Simulation summary

SiC$_{2}$N$_{4}$ in Pn$\bar{3}$m, Cl substituting for N (Cl$_{N}$), 1 in 16; HSE06; ⟨d$_{NN}$⟩ at the dopant site: 2.014 angstrom